Simulation summary

| formula | space group | case | theory | remark | result |
|---|---|---|---|---|---|
| Al(CH3)2F adsorbed on the Al/Rh-terminated RhAl(110) surface | - | - | detailed balance with unit sticking on optB88-vdW//rev-vdW-DF2 | the same calculation in rev-vdW-DF2 missed its lab check on binding energies | common logarithm of the desorption rate coefficient k_des in s⁻¹ at 200 °C 1.2; common logarithm of the desorption rate coefficient k_des in s⁻¹ at 300 °C 4.2; common logarithm of the desorption rate coefficient k_des in s⁻¹ at 400 °C 6.2 |
| low-cristobalite SiO2(101) carrying 4.9 single (Q³) SiOH groups per 100 Å² | - | reaction O-H* + NbF5 → O-NbF4* + HF (first ligand exchange), slab area 1.63 nm² per cell | r²SCAN+rVV10 | not checked against measurements | adsorption energy E_ads of the reactant (negative = exothermic) -1.24 eV; ΔE_rxn (separated reactants → separated products) -0.05 eV; energy of the separated products relative to the separated reactants for the best site identified -0.62 eV; reaction energy from isolated reactants to adsorbed products (before desorption) -1.08 eV; energy change on desorption of the product molecule (adsorbed → gas) 1.03 eV |
| Mo | - | Pt-vacancy pair (Pt_{Mo}–Va_{Mo}), in the lowest-energy configuration along its migration path | r²SCAN | a rival form or path lies close; the same calculation in PBEsol missed its lab check | algebraically smallest eigenvalue of P_ij, the elastic dipole tensor (positive if the crystal expands) -13.2 eV; median of the three elastic dipole tensor eigenvalues (positive when the crystal tends to expand) -10.5 eV; elastic dipole tensor, max. principal value (> 0 for expansion) -10.5 eV |
| fluorinated m-HfO2(-111), F areal density 18.3 × 10¹⁴ cm⁻² | - | etch step *HfF5 + *O + HF(g) + H2O(g) → *HfF5-F + *O-H + H2O(g) (HF splitting its H-F bond over HfF5 and O, with H2O as the proton's relay), 1.31 nm^2 surface supercell | r²SCAN+rVV10 | other bonds change too; the saddle covers only a later part of the step; the saddle may be that of another motion; the surface is metastable, as it has a lower form | hafnium-fluorine distance in the transition-state geometry, for the bond that forms 1.91 Å; O-H distance at the transition state (a bond that the reaction forms, shorter of two) 0.96 Å; O-H distance at the transition state (a bond that the reaction forms, longer of two) 1.04 Å; interatomic F-H distance in the activated complex (bond cleaved by the reaction) 3.30 Å; interatomic O-H distance in the activated complex (bond cleaved by the reaction) 1.53 Å; lower bound on ν‡, the imaginary frequency at the saddle point 58 1/cm |
| one B atom on free-standing monolayer h-BN with a divacancy | - | - | HSE06-D3(BJ) on r²SCAN+rVV10 geometries | barely checked against measurements | binding energy at the most stable site (relative to the free atom, positive if bound) 10.53 eV; energy relative to an adatom on the pristine sheet (at its deepest site) -9.93 eV |
| ZrSi2 | Cmcm, No. 63 | Zr_Si-V_Si pair | PBEsol + transition-state theory with r²SCAN vibrations | the same calculation in r2SCAN missed its lab check on diffusion in compounds; a lower path may exist | lg D of the migrating defect in the [010] direction (b axis), D in cm² s⁻¹, 300 °C -23.7 |
| Ga-Zn-O in the amorphous phase (Ga:Zn at. ratio 1:1) | - | O vacancy (charge +1; the missing O was bonded to 1 Ga and 2 Zn; nearest metals Ga at 1.6 Å, Zn at 1.8 Å, Zn at 2.3 Å, Ga at 3.1 Å and Ga at 3.5 Å) | LAK on r²SCAN geometries | not checked against measurements; a learned potential made the glass; this form is never the stable one in HSE06 | In, Ga and H hyperfine-induced ESR width (SD of the full spectrum about its centre) 84.9 mT; residual In, Ga and H hyperfine-induced ESR width without the dominant nucleus (SD of the full spectrum about its centre) 1.0 mT; spin PR (fraction of the ~160-atom supercell) 0.040 |
| reaction Rh(C2H4)2(acac)* → Rh(C2H4)(acac)* + C2H4* on Rh(111) | - | acac: acetylacetonate | RPBE//rev-vdW-DF2 | it probably has a faster way to split; DFT didn't follow the whole path; the reactant is unbound in this method, so this means little | energy barrier for the surface reaction from the adsorbed initial state 0.51 eV |
| rutile GeO2 | P4_2/mnm, No. 136 | Ge-site In, growth conditions chosen to minimise the dopant's formation energy, chemical potentials of -3.03 eV (In) and -3.25 eV (Ge) referenced to the elements | r²SCAN with HSE06 band edges | not checked against measurements | E_form at the VBM (q = -1) 3.62 eV; defect formation enthalpy with the Fermi energy at midgap 1.74 eV |
| clean W(110) surface | - | reaction HfCl4 → HfCl3* + Cl* at a full inhibitor layer of benzotriazole (bound by benzotriazole → C6H5N3*; 2.0 per nm²), less one molecule per cell,, 1.48 nm² supercell, gas pressure 10 Pa | transition-state theory on optB88-vdW//r²SCAN+rVV10 | not checked against measurements; the product can fall back, so it assumes a further step that takes 1 s; with estimated vibrations | log10 of the net rate per site in s⁻¹ at 150 °C, ignoring competing reactions -5.4; log10 of the net rate per site in s⁻¹ at 250 °C, ignoring competing reactions -4.3; log10 of the net rate per site in s⁻¹ at 350 °C, ignoring competing reactions -3.5 |
| bare Ru(0001) | - | RuO4 adsorbed on a full inhibitor layer of ethanol (bound by EtOH → C2H5O* + ½ H2; 5.7 per nm²), less one molecule per cell,, 1.57 nm² cell | rev-vdW-DF2//r²SCAN+rVV10 | not checked against measurements; the adsorbed precursor is ionized, so this holds only at about one per cell | energy change on adsorption of the intact molecule (negative if bound) -0.94 eV |
| gas-phase dissociative ionization e⁻ + GeCl2(PMe3) → GeCl2 + PMe3⁺ + 2 e⁻ | - | - | r²SCAN-D4//ωB97X-D3(BJ) | not checked against measurements | 0 K thermochemical threshold energy 8.73 eV |
| reaction TiBr* + H* → Ti* + HBr* on Si-terminated C49-TiSi2(021) (axes a < c < b) | - | - | harmonic transition-state theory on r²SCAN+rVV10//rev-vdW-DF2 | the same calculation in rev-vdW-DF2 missed its lab check on barriers; only an estimate, as no saddle converged | log10 k_fwd (s⁻¹ per site, unit coverages) at 200 °C -14.7; log10 k_fwd (s⁻¹ per site, unit coverages) at 300 °C -9.8; log10 k_fwd (s⁻¹ per site, unit coverages) at 400 °C -6.4; 300 °C reverse rate constant per site at unit coverages, log10(k/s⁻¹) 11.9 |
| In-doped rutile TiO2 with 2 In replacing Ti and 2 interstitial H per 8 formula units | - | lowest arrangement found, stress-free, space group Ima2 | r²SCAN+rVV10 | not checked against measurements | effective number of neighbours coordinating indium 6; largest deviation of In from its ideal lattice site 0.01 Å; largest deviation of O from its ideal lattice site 0.16 Å; average distance from H to its bonded neighbors 0.972 Å; shortest H–ligand distance 0.972 Å; effective number of neighbours coordinating hydrogen 1 |
| H_i in a-In-Ga-Zn-O (In:Ga:Zn = 4:1:1) | - | 174-atom model no. 2 | r²SCAN + transition-state theory | a learned potential made the glass; the activation energy is too high, to judge by measurements | log10 of the defect diffusion coefficient in cm²/s for charge state +1 at 100 °C -16.4; log10 of the defect diffusion coefficient in cm²/s for charge state +1 at 200 °C -13.5; log10 of the defect diffusion coefficient in cm²/s for charge state +1 at 300 °C -11.6; log10 of the defect diffusion coefficient in cm²/s for charge state +1 at 400 °C -10.3 |
| reaction WCl* + H* → W* + HCl* on Si-terminated tetragonal WSi2(112) | - | - | harmonic transition-state theory on optB88-vdW//rev-vdW-DF2 | the same calculation in rev-vdW-DF2 missed its lab check on barriers; only an estimate, as no saddle converged | log10 k_fwd (s⁻¹ per site, unit coverages) at 200 °C -16.3; log10 k_fwd (s⁻¹ per site, unit coverages) at 300 °C -11.0; log10 k_fwd (s⁻¹ per site, unit coverages) at 400 °C -7.3; 300 °C reverse rate constant per site at unit coverages, log10(k/s⁻¹) 12.6 |
| amorphous InGaZnO4 with a low mass density of 5.53 g cm⁻³ | - | O atom (neighbours Ga at 1.86 Å (which has 4 O), Zn at 1.96 Å (4 O), Zn at 2.00 Å (4 O), Zn at 2.24 Å (4 O); 2.81 Å from the defect) at interstitial H (charge -1; as H on metal; nearest metals Zn at 1.6 Å, Ga at 2.0 Å, Zn at 3.0 Å, Zn at 3.1 Å and In at 3.2 Å) | LAK on r²SCAN geometries | such values missed their lab check; a learned potential made the glass; usually not the lowest form at this charge | ¹⁷O C_Q -2.39 MHz; quadrupolar asymmetry 0.64 |
| TiO2 (rutile) | - | pseudomorphic (101) film on MoO2, P1 symmetry, referred to the ideal rutile axes | LDA | the same calculation in r2SCAN+rVV10 missed its lab check; r2SCAN+rVV10 missed a lab check of how strain shifts anatase's soft mode; undoped rutile TiO2 comes out much too soft | polar soft-mode frequency ω_SM along a 108 1/cm; polar soft-mode frequency ω_SM along b 98 1/cm; soft-mode frequency ω_s in the c direction 108 1/cm; soft-mode fraction of the ionic dielectric tensor component ε_ion,aa 0.58; relative weight of the soft mode in the phonon part of the permittivity (E ∥ b) 0.24; soft-mode dielectric strength normalised to the sum over all polar phonons (E ∥ c) 0.44 |
| gas-phase reaction SnH2 → Sn + H2 | - | - | transition-state theory on r²SCAN-D4//ωB97M-V | not checked against measurements; the products need a change of spin | base-10 logarithm of the high-pressure limiting rate constant (in s⁻¹) at 200 °C 0.6; base-10 logarithm of the high-pressure limiting rate constant (in s⁻¹) at 300 °C 2.8; base-10 logarithm of the high-pressure limiting rate constant (in s⁻¹) at 400 °C 4.3 |
| rupture of the In–O linkage of In(OH)2(H2O)–OSi(OH)3 (a molecular model of indium silicate) on reaction with HF in water | - | extra explicit waters: 3, etchant: 1 M, path: new group binds to the metal first | ωB97M-V/C-PCM//B3LYP-D4 | this method missed its lab check; the change with temperature is unreliable; the metal has fewer neighbors than in many solids, so may react far more easily than its film; the metal may hold too few waters; ωB97M-V's barriers on metals are below measured ones; forms with a further bridge, which can be much lower, were left out | log10(k_Eyring/s⁻¹) per bond at 80 °C with 1 mol/L etchant 7.3 |
| wurtzite GaN with Sc on 33.3% of the cation sites | - | (0001) film at -1% biaxial strain, one quasi-random Ga32Sc16N48 cell | r²SCAN+rVV10 | - | average QTAIM atomic charge of Ga 1.65 e; average QTAIM atomic charge of Sc 1.88 e; average QTAIM atomic charge of N -1.73 e |
| La_Si substitution in the W(110)/amorphous SiO2/W(110) sandwich containing 1.8 extra O per nm² | - | within the amorphous SiO2 layer, d = 9.5 Å from the electrode's outermost plane, interface 1, 4 O neighbours, 8.8×10¹³ cm^-2 | LAK | one site in one model; a lone defect's would differ; not checked against measurements | formation energy at the electrode's Fermi level (against double hcp La and Si) 0.01 eV |
| oxygen-vacancy–nitrogen complex near the interface of an amorphous SiO2 film on amorphous InGaZnO4 | - | d_int = 3.3 Å (in a-InGaZnO4, from interface #1) | HISS | one site in one model; a metastable level in HSE06; the glass itself may hold the carrier; includes a wider rearrangement of the stack; an unsure charge correction; its depth differs with its charge; the same calculation in HSE06 missed its lab check | thermodynamic transition level ε(+3/+2) relative to the valence band maximum of amorphous InGaZnO4 3.05 eV |
| porous organosilicate glass (SiCOH) with two methyl groups to three Si (modelled as Si27C18O45H54) | - | one He atom, at one cell's bottleneck, centred 2.55 Å from the nearest atom of the undisturbed glass, closest contact He to H 2.63 Å | transition-state theory on r²SCAN+rVV10 | not checked against measurements; the glass is a bond-switching model; may be far too high, as there is hardly a barrier; uncertain by an order of magnitude or more; a real film may be far more permeable | decadic logarithm of the gas permeability coefficient in mol·m⁻¹·s⁻¹·Pa⁻¹ for that cell at infinite dilution and 25 °C -12.1; decadic logarithm of the gas permeability coefficient in mol·m⁻¹·s⁻¹·Pa⁻¹ for that cell at infinite dilution and 200 °C -12.0; decadic logarithm of the gas permeability coefficient in mol·m⁻¹·s⁻¹·Pa⁻¹ for that cell at infinite dilution and 400 °C -12.0 |